Calculated properties

We ran HSE06 on r2SCAN geometries on GaAlAs2 (P-4m2) with Mg on 6.25% of the Ga sites (6.8×10²⁰ cm⁻³) (ordered alloy, periodic array of neutral dopants, at the undoped r2SCAN lattice, no spin-orbit coupling) (remark: not checked against measurements) and found that its energy of the conduction valley at Γ relative to the band edge (undoped host) is 0.051 eV, its change on doping in the energy of the conduction valley at Γ relative to the band edge is 0.039 eV, its energy of the conduction valley at 0.94 of the way from Γ to M relative to the band edge (undoped host) is 0.254 eV and its change on doping in the energy of the conduction valley at 0.94 of the way from Γ to M relative to the band edge is -0.008 eV. When vanadium substituting for Ge in Ge$_{4}$Se$_{3}$S (P$\bar{1}$) (ordered alloy, Wyckoff 2i, site coordination 1 S + 2 Se, d$_{avg}$ = 2.53 Å) is calculated with DD-RSH-CAM (remark: this method missed its lab check), the only stable charge is 0.00 e. We ran r2SCAN+rVV10 + harmonic transition-state theory on rescaled rev-vdW-DF2 geometries and vibrations on outward hydrogen transport at the (0001)-oriented titanium surface (1.9 H/nm², most stable site at depth 2.15–4.3 Å → most stable subsurface site at depth ≤ 2.15 Å, no tunneling correction) (remark: the same calculation in rev-vdW-DF2 missed its lab check; magnetic, but relaxed without spin) and found that its log10 of the rate constant in s⁻¹ (200 °C) is 7.2, its log10 of the rate constant in s⁻¹ (300 °C) is 8.2 and its log10 of the rate constant in s⁻¹ (400 °C) is 8.9. When C2H6 adsorbed on bare hexagonal La2O3(0001) (coverage 0.83 per nm², intact) is calculated with r2SCAN+rVV10, the net Bader charge on the adsorbate is -0.02 e and the vacuum level shift on adsorption is -0.13 eV. When the removal of one surface atom as SiF4(g) on F-covered Si(111) at 10.4 F atoms/nm², starting from the clean (2×2) reconstruction with adatoms and rest atoms (1.53 nm² surface cell) is calculated with HSE06//r2SCAN+rVV10 (remark: not checked against measurements; a rebuilt layer, which a real surface needn't reach; an upper bound), the removal energy (at the easiest site found, with any ligands taken from the surface) is 1.61 eV. We ran HSE06 on r2SCAN geometries on a Ga atom (bonded to 4 O; 3.97 Å from the defect) at interstitial H (charge -1; as a hydroxyl; nearest metals Zn at 2.5 Å, Zn at 2.6 Å, Zn at 2.7 Å, Zn at 2.8 Å and Zn at 2.9 Å) in amorphous gallium zinc oxide with an atomic Ga:Zn ratio of 1:5 (remark: such values missed their lab check; a learned potential made the glass; metals trap two of the electrons, and in HSE06 such forms are almost never as stable as charge +1; includes a lasting rearrangement of the glass) and found that its quadrupole coupling C_Q of ⁷¹Ga is 21.1 MHz. When the reaction Si-C + HCl → Si-Cl + H-C of one molecule with one Si-C bond in hydrogenated a-SiC containing 42 atom % H (Si$_{40}$C$_{44}$H$_{60}$ supercell) (at a representative 1.92 Å Si–C bond, with the attacked Si coordinated by 4 C, and the leaving C by 2 H and 2 Si at 103°, 109° and 120° to that bond) is calculated with transition-state theory on r2SCAN+rVV10 (remark: not checked against measurements; the glass is a bond-switching model; may be several orders of magnitude too high; no tunnelling or back reaction), the log10 of the rate constant in s⁻¹ (once the molecule is beside the bond, 25 °C) is 6.8 and the log10 of the rate per bond in s⁻¹ (in equilibrium with the gas at 1 bar, 25 °C) is -42.7. When an In atom (bonded to 6 O; 3.82 Å from the defect) at an O vacancy (charge +2; the missing O was bonded to 1 In and 2 Ga; nearest metals Ga at 1.8 Å, In at 2.4 Å, Ga at 2.7 Å, Ga at 3.2 Å and In at 3.6 Å) in amorphous In-Ga-Zn oxide (In:Ga:Zn = 1:1:2) is calculated with r²SCAN (remark: not checked against measurements; a learned potential made the glass; without the cell's charged background, about 0.2 eV higher per unit of positive charge; with the core hole its sign may differ), the initial-state In 1s binding-energy shift (relative to its element's mean in the defect-free film) is 0.12 eV and the initial-state In 1s binding-energy shift (relative to the same atom without the defect) is 0.30 eV. We ran r2SCAN+rVV10 on Pca2₁ HfO$_{2}$:N (3.12% anion-site substitution, 1.56% of O sites vacant for charge compensation) ((111) film at +2% biaxial strain (Hf$_{32}$O$_{61}$N$_{2}$ cell), homogeneous reversal with exchange of polar and spacer layer roles) (remark: not checked against measurements; another path to the same state is lower) and found that its switching barrier is 83.8 meV per formula unit. When the reaction Ta(CH3)3Cl2* → Ta(CH3)3Cl* + Cl* on Al-terminated Al3Ta(110) precovered with 17.9 Ta per nm² (1.4 nm² cell) is calculated with optB88-vdW//rev-vdW-DF2 (remark: the same calculation in rev-vdW-DF2 missed its lab check on clean surfaces' barriers), the energy of the transition state relative to the gas-phase reactant is -5.14 eV. We ran GGA-PBEsol on the band of the antisymmetric C-H stretch of CH2 bonded to C and N (2 modes per cell) at the reacting site before the step O-SiH2(NEt2)* + H2O → O-SiH2(OH)* + HNEt2 (earlier: SiH2(NEt2)2 binds at O-H and loses NEt2 as HNEt2) on amorphous InGaZnO$_{4}$ with 6.9 OH/nm² (cell area 1.2 nm²) (remark: such values missed their lab check in r2SCAN+rVV10; one small patch, and a learned potential made the glass) and found that its harmonic wavenumber (intensity-weighted mean) is 2969 cm-1. When an In atom (bonded to 6 O at 2.09 to 2.30 Å) in amorphous In-Ga-Zn oxide (In:Ga:Zn = 3:2:1) (defect-free, quenched sample 4) is calculated with HSE06 on r2SCAN geometries (remark: such values missed their lab check, which had only other elements; a learned potential made the glass), the quadrupole coupling C_Q of ¹¹⁵In is -173 MHz. We ran DD-r2SCAN on Zn on Ga's site next to interstitial Li in beta-Ga2O3 (C2/m) (in its lowest form at each charge) (remark: the supercell may bias an open shell's anisotropy; not checked against measurements) and found that its lowest principal value of the elastic dipole (positive if it expands the crystal) (charge +1, Fermi level at the valence band top) is 2.9 eV, its middle principal value of the elastic dipole (positive if it expands the crystal) (charge +1, Fermi level at the valence band top) is 8.9 eV and its highest principal value of the elastic dipole (positive if it expands the crystal) (charge +1, Fermi level at the valence band top) is 17.7 eV. We ran rev-vdW-DF2 on the surface step Co(CO)$_{3}$(NO)(ads) → Co(CO)$_{3}$(ads) + NO(ads) on Al/Co-terminated CoAl(110) with a preadsorbed C$_{2}$H$_{5}$ coverage of 3.3 nm⁻² (surface cell area 0.91 nm²) (remark: the barrier may be too high, as the path starts above the reactants' lowest state; the program warned about an electronic state) and found that its Co-N distance in the transition state (breaking bond) is 2.48 Å, its magnitude of the transition state's imaginary frequency (rigid slab) is 264 cm-1, its net Bader charge on the adsorbate in the transition state is -1.47 e and its zero-point correction to the forward barrier is -0.01 eV. We ran HSE on the Mg$_{\mathrm{Ga}}$–V$_{\mathrm{P}}$ complex in zinc-blende GaP (charge +1, spin 1/2, about C3v symmetry, nucleus: P with 4 Ga at 2.36 Å, 5.77 Å from the atom with the most spin, mean of 6 alike) (remark: this charge is never the stable one; the isotropic part lacks core polarization) and found that its principal ³¹P hyperfine value (smallest in size) is 11.9 MHz, its principal ³¹P hyperfine value (middle in size) is 12.4 MHz and its principal ³¹P hyperfine value (largest in size) is 15.8 MHz. When gaseous S(NEtMe)2 (name: bis(ethylmethylamido)sulfur) is calculated with binary-encounter-Bethe (BEB) theory on Hartree-Fock orbitals with an ωB97M-V threshold (remark: not checked against measurements), the total electron-impact ionization cross section at 10 eV is 0.467 Å², the total electron-impact ionization cross section at 12 eV is 1.33 Å², the total electron-impact ionization cross section at 15 eV is 3.18 Å², the total electron-impact ionization cross section at 20 eV is 8.11 Å², the total electron-impact ionization cross section at 30 eV is 15.8 Å² and the total electron-impact ionization cross section at 50 eV is 22.3 Å².